Simulation summary

Compound; System; Method; Remark; Result
silanol-terminated SiO2(101) in the α-cristobalite structure, α_OH = 4.9 OH/nm² (single silanols only); "reaction Zr-O-H* + Hf(NMe2)4 → Zr-O-Hf(NMe2)3* + HNMe2 (next cycle's ligand exchange; following O-H* + ZrCl4 → O-ZrCl3* + HCl and then O-ZrCl3* + H2O → O-ZrCl2(OH)* + HCl and then O-ZrCl2(OH)* + H2O → O-ZrCl(OH)2* + HCl and then O-ZrCl(OH)2* + H2O → O-Zr(OH)3* + HCl; the grafted Zr is bonded to one O and one OH of the surface), cell cross-section 1.63 nm² parallel to the surface"; transition-state theory on rev-vdW-DF2//r2SCAN+rVV10; "r2SCAN+rVV10 missed its lab check on barriers; a lower path may exist; the products lie above the transition state"; "log10 of the rate constant of crossing the barrier in s⁻¹ (from the adsorbed state, 100 °C) 11.9; log10 of the rate constant of crossing the barrier in s⁻¹ (from the adsorbed state, 200 °C) 12.0; log10 of the rate constant of crossing the barrier in s⁻¹ (from the adsorbed state, 300 °C) 12.1; log10 of the rate constant of crossing the barrier in s⁻¹ (from the adsorbed state, 400 °C) 12.2"
Cl-covered Si0.5Ge0.5(100) surface (2×1, 1 Cl on each dimer atom); etch step (*Ge)2(*GeCl)SiCl → the surface without it + SiCl2(g) (SiCl2 leaving, with its neighbour's Cl), at the Si that starts bonded to Cl at 2.04, Ge at 2.38, Ge at 2.39 and Ge at 2.46 Å, whose 2.39 Å bond breaks, whose 2.38 Å bond breaks, whose 2.46 Å bond breaks, 1.22 nm² cell; transition-state theory on r2SCAN+rVV10; "this method missed its lab check on barriers; for the first to leave a perfect terrace; one random arrangement of the alloy; the products lie above the transition state"; "log10 of the rate constant of crossing the barrier in s⁻¹ (25 °C) -47.1; log10 of the rate constant of crossing the barrier in s⁻¹ (250 °C) -20.6; log10 of the rate constant of crossing the barrier in s⁻¹ (600 °C) -6.4"
fluorinated β-Ga2O3(010) with 11.6×10¹⁴ F/cm²; "ligand transfer F* + AlCl(CH3)2 → CH3* + AlFCl(CH3), which hands CH3 to a top Ga atom (originally bonded to 3 F and 2 O; already with 1 CH3 in place of as many F), simulation cell with a 1.37 nm² cross-section parallel to the surface"; transition-state theory on ωB97M-V//r2SCAN+rVV10; "r2SCAN+rVV10 missed its lab check on barriers; a higher saddle may lie on the way; a lower path may exist; the barrier may be largely the molecule's release from another site; the surface is metastable, as it has a lower form"; "log10 of the rate constant of crossing the barrier in s⁻¹ (from the adsorbed state, 150 °C) -11.3; log10 of the rate constant of crossing the barrier in s⁻¹ (from the adsorbed state, 250 °C) -6.8; log10 of the rate constant of crossing the barrier in s⁻¹ (from the adsorbed state, 350 °C) -3.8"
hydroxylated rutile SnO2(110), with 4.7 terminal OH and 4.7 bridging OH per nm²; "reaction O-H* + O-GaMe2* → (O)2GaMe* + CH4 (later ligand exchange; following O-H* + GaMe3 → O-GaMe2* + CH4; the grafted Ga is bonded to one O and one OH of the surface), 1.29 nm² cell"; transition-state theory on r2SCAN+rVV10; "this method missed its lab check on barriers; other bonds change too; sensitive to the slab's thickness"; "log10 of the rate constant of crossing the barrier in s⁻¹ (100 °C) -3.6; log10 of the rate constant of crossing the barrier in s⁻¹ (200 °C) -0.2; log10 of the rate constant of crossing the barrier in s⁻¹ (300 °C) 1.9; log10 of the rate constant of crossing the barrier in s⁻¹ (400 °C) 3.5"
Si(001)-(2×1):H surface with SB steps of the rebonded type, bare only at the reaction site; reaction Sb(CH3)3(g) → Sb(CH3)2* + CH3* (dissociative adsorption) at two neighbouring rebonded atoms at a step's foot (bare Si and bare Si), cell cross-section 4.73 nm² parallel to the surface; transition-state theory on HSE06-D3(BJ)//r2SCAN+rVV10; r2SCAN+rVV10 missed its lab check on barriers; log10 of the rate constant of crossing the barrier in s⁻¹ (from the adsorbed state, 1000 °C) 6.8
otherwise H-covered 4H-SiC(0001) with bilayer steps; "reaction CH3* + H* → CH2* + H2(g) (elimination from an adsorbed fragment; the group's H leaves with the other site's H, and its C atom bonds to that site) at an atom of a step's edge and a top atom bonded to it (C-CH3 and Si-H), 2.62 nm² cell"; transition-state theory on ωB97M-V//r2SCAN+rVV10 with a CCSD(T) cluster correction; not checked against measurements; "log10 of the rate constant of crossing the barrier in s⁻¹ (1100 °C) -0.5; log10 of the rate constant of crossing the barrier in s⁻¹ (1350 °C) 1.6; log10 of the rate constant of crossing the barrier in s⁻¹ (1600 °C) 3.2"
β-ZrF4(100) plus one ZrF4 formula unit; ligand transfer F* + Al(CH3)3 → CH3* + AlF(CH3)2, which hands CH3 to the added Zr atom (originally bonded to 6 F), simulation cell with a 1.54 nm² cross-section parallel to the surface; transition-state theory on rev-vdW-DF2//r2SCAN+rVV10; "r2SCAN+rVV10 missed its lab check on barriers; a lower path may exist; the products lie above the transition state"; "log10 of the rate constant of crossing the barrier in s⁻¹ (from the adsorbed state, 150 °C) 6.4; log10 of the rate constant of crossing the barrier in s⁻¹ (from the adsorbed state, 250 °C) 7.6; log10 of the rate constant of crossing the barrier in s⁻¹ (from the adsorbed state, 350 °C) 8.5"
(100) surface of HfF4 with one extra HfF4 unit; ligand transfer F* + Si(CH3)4 → CH3* + SiF(CH3)3, which hands CH3 to the added Hf atom (originally bonded to 6 F), simulation cell with a 1.52 nm² cross-section parallel to the surface; transition-state theory on r2SCAN+rVV10; this method missed its lab check on barriers; "log10 of the rate constant of crossing the barrier in s⁻¹ (from the adsorbed state, 150 °C) -4.9; log10 of the rate constant of crossing the barrier in s⁻¹ (from the adsorbed state, 250 °C) -1.6; log10 of the rate constant of crossing the barrier in s⁻¹ (from the adsorbed state, 350 °C) 0.6"
otherwise clean Al0.25Ga0.75N(10-10); "reaction Mg(C5H5)2(g) + NH2* → NH(MgC5H5)* + C5H6(g) (exchange with a surface group; the two bonds swap partners) at a surface Ga atom, a neighbouring N bears H, 1.29 nm² cell"; transition-state theory on ωB97M-V//r2SCAN+rVV10; "not checked against measurements; a higher saddle may lie on the way; crowded by its periodic images; one random arrangement of the alloy; the saddle covers only a later part of the step"; "log10 of the rate constant of crossing the barrier in s⁻¹ (from the start of the path, 700 °C) 4.2; log10 of the rate constant of crossing the barrier in s⁻¹ (from the start of the path, 900 °C) 5.7; log10 of the rate constant of crossing the barrier in s⁻¹ (from the start of the path, 1100 °C) 6.8"
β-Si3N4(0001) with 6.0 NH2 and 6.0 NH per nm²; "reaction N-ZrCl3* + NH3 → N-ZrCl2(NH2)* + HCl (co-reactant's ligand exchange; following N-H* + ZrCl4 → N-ZrCl3* + HCl; the grafted Zr is bonded to one N and three NH2 of the surface), 1.50 nm² cell"; transition-state theory on rev-vdW-DF2//r2SCAN+rVV10; "r2SCAN+rVV10 missed its lab check on barriers; the products lie above the transition state; the saddle may be that of another motion"; "log10 of the rate constant of crossing the barrier in s⁻¹ (from the adsorbed state, 300 °C) 2.0; log10 of the rate constant of crossing the barrier in s⁻¹ (from the adsorbed state, 400 °C) 3.6"
otherwise H-covered Ge(001)-2×1; "reaction Si2H5* → SiH* + SiH4(g) (elimination from an adsorbed fragment; the group's SiH3 leaves with one of its own H atoms) at the two atoms of one dimer (Ge-Si2H5 and Ge-H), 2.56 nm² cell"; transition-state theory on RPBE//r2SCAN+rVV10; "not checked against measurements; the products lie above the transition state"; "log10 of the rate constant of crossing the barrier in s⁻¹ (from the start of the path, 300 °C) -1.6; log10 of the rate constant of crossing the barrier in s⁻¹ (from the start of the path, 400 °C) 0.6; log10 of the rate constant of crossing the barrier in s⁻¹ (from the start of the path, 500 °C) 2.3"
hydroxylated α-Al2O3(0001), with 15.3 bridging OH per nm²; "reaction O-AlMe(OiPr)* → O-AlMe(OH)* + MeCH=CH2 (alkene elimination; following O-H* + AlMe2(OiPr) → O-AlMe(OiPr)* + CH4; the grafted Al is bonded to one O and one OH of the surface), 1.37 nm² cell"; transition-state theory on rev-vdW-DF2//r2SCAN+rVV10; not checked against measurements; "log10 of the rate constant of crossing the barrier in s⁻¹ (100 °C) -13.7; log10 of the rate constant of crossing the barrier in s⁻¹ (200 °C) -8.1; log10 of the rate constant of crossing the barrier in s⁻¹ (300 °C) -4.5; log10 of the rate constant of crossing the barrier in s⁻¹ (400 °C) -1.9"
Rh(111) with a terrace Cl density of 1.0 per nm²; etch step *RhCl + *Cl → RhCl2(g) (the Rh is an adatom, and takes Cl from the terrace), simulation cell with a 0.99 nm² cross-section parallel to the surface; transition-state theory on r2SCAN+rVV10; "not checked against measurements; a higher saddle may lie on the way; r2SCAN+rVV10's magnetism here may be an artefact; the products lie above the transition state"; "log10 of the rate constant of crossing the barrier in s⁻¹ (25 °C) 11.0; log10 of the rate constant of crossing the barrier in s⁻¹ (250 °C) 11.7; log10 of the rate constant of crossing the barrier in s⁻¹ (600 °C) 12.1"